CsThS<sub>2</sub>F (P2<sub>1</sub>/m, no. 11), (010) surface, 10.4 Å thick film by PBEsol => ionisation energy 4.43 eV